We ran r2SCAN+rVV10 on Rb2KAg3Bi2 (R-3m) and found that its number of electrons in occupied 4p states per Rb atom is 6.0, its Rb 4p-band center vs. VBM (occupied states) is -11.61 eV, its number of electrons in occupied 3p states per K atom is 6.0, its K 3p-band center vs. VBM (occupied states) is -14.89 eV, its number of electrons in occupied 4d states per Ag atom is 9.9 and its Ag 4d-band center vs. VBM (occupied states) is -3.90 eV.
We ran HSE06 hybrid DFT on ZrRb$_2$Br$_4$Cl$_2$ (I4/mmm, No. 139) and found that its theoretical energy band gap is 3.77 eV.
We ran r2SCAN meta-GGA on Ag3SbS4 (Pmn21) and found that its valence-band separation E$_{v1}$ − E$_{v2}$ is 0.01 eV.
We ran r2SCAN meta-GGA on RuCu$_2$BiO$_6$ (C2/c, No. 15) and found that its m(Cu) is -0.47 μ_B and its m(Ru) is 1.31 μ_B.
When La5Ag2Zn (I4/mcm) is calculated with r2SCAN meta-GGA, the V/N is 29.4 Å^3/atom.
We ran r2SCAN meta-GGA on Mg$_4$YCa$_3$ (P4/mmm, No. 123) and found that its ΔE$_f$ is -0.09 eV per atom.
When C$_6$H$_4$Cl$_2$N$_2$Ni (Pnma, No. 62) is calculated with r2SCAN+rVV10, the splitting between the top valence band and the next same-spin band is 0.01 eV.
When Hf$_2$N$_2$Te (P$\bar{3}$m1, No. 164) is calculated with r2SCAN meta-GGA (remark: metallic, and in good metals electrons carry most of the heat), the ratio of bulk modulus to shear modulus is 1.93, the longitudinal sound velocity is 4.94 km/s, the shear sound velocity is 2.73 km/s, the mean sound velocity v$_m$ is 3.05 km/s, the Debye characteristic temperature is 357 K and the κ$_L$,min is 0.90 W/m-K.
We ran r2SCAN meta-GGA on Pb2TiGeO6 (P4mm) and found that its valence-band separation E$_{v1}$ − E$_{v2}$ is 0.00 eV.
When SnIrRhLaP (P4/nmm, No. 129) is calculated with r2SCAN meta-GGA, the Rh–P nearest-neighbor distance is 2.29 angstrom, the Ir–P nearest-neighbor distance is 2.47 angstrom, the Rh–Sn nearest-neighbor distance is 2.79 angstrom and the La–Rh nearest-neighbor distance is 3.11 angstrom.
When ordered W$_{0.75}$Mo$_{0.25}$ (Cmmm, No. 65) is calculated with r2SCAN meta-GGA, the ρλ figure of merit along the worst transport axis is 9.52 ×10⁻¹⁶ Ω m².
When GaIn$_8$Ca$_2$ (P4/mmm, No. 123) is calculated with r2SCAN meta-GGA, the average net Bader charge per Ca atom is 1.31 e, the average net Bader charge per In atom is -0.29 e and the average net Bader charge per Ga atom is -0.29 e.
When GaMoCo$_2$ (Fm$\bar{3}$m, No. 225) is calculated with r2SCAN meta-GGA, the number of electrons in occupied 4p states per Ga atom is 2.6 and the normalized first moment of the occupied Ga 4p projected density of states about E$_F$ is -4.16 eV.
We ran r2SCAN+rVV10 on UAg$_2$Rb$_2$Se$_4$ (C2/m, No. 12) and found that its net spin moment is 0.00 μB/atom.
When RhPt$_3$Na$_4$O$_8$ (C2/m, No. 12) is calculated with r2SCAN meta-GGA, the V/N is 12.1 Å^3/atom.
When PtPS (Pbcn, No. 60) is calculated with r2SCAN+rVV10, the m$_e$*[001] is 0.60 m_0, the effective electron mass in the b direction is 1.3 m_0 and the electron m* (∥ a) is 3.5 m_0.